First-principles data

Formula & Symmetry & System & Theory & Calculated band gap [eV] \\
\hline
CoPtNiGa & P4/nmm & - & DFT-r2SCAN & 0.00 \\
tin bismuth selenide SnBiSe3 & #148 & -0.8% (0001) biaxial strain & r2SCAN+D3(BJ) & 0.34 \\
ruthenium gallium germanide Ru2Ga2Ge & #164 & - & DFT (LDA) & 0.00 \\
HfZrIn6 & P4/mmm & - & SOGGA & 0.00 \\
barium bismuth oxide Ba4BiO6 & #167 & (10-10) plane strained biaxially by +2.4%, remaining dimensions unchanged & BLYP & 0.00 \\
YAlB2O6 & #148 & - & DFT-HSE06 & 7.43 \\
Ge3Cl8 & #219 & - & HSE06+D3(BJ) & 4.74 \\
KYO2 & P63/mmc & at 10 GPa & DFT-r2SCAN & 4.73 \\
cadmium indium selenide CdIn4Se7 & #15 & - & DFT-r2SCAN & 0.61 \\
IrCo2NiSi4 & Pmmm & - & DFT (LDA) & 0.00 \\
CuSnNS & #166 & - & TASK & 0.00 \\
ordered CaZr0.5Ti0.5O3 & #123 & - & evGW0@PBEsol & 3.98 \\